PBEsol gives the band of the bend of OH bonded to Si (mixed with the Si-O stretch of OH bonded to Si; motion of the slab's own bonds; the lower in wavenumber of 2 such; one mode per cell) at the reacting site after the step O-HfBr3* + H2O → O-HfBr2(OH)* + HBr (earlier: HfBr4 binds at O-H and loses Br as HBr) on α-cristobalite SiO$_2$(101) surface with 4.9 single silanol groups per nm² (1.6 nm² cell) (remark: not checked against measurements; the product may have lower forms; rough, from few k-points) an infrared intensity per cell, sum of the two in-plane polarizations of 150 km/mol.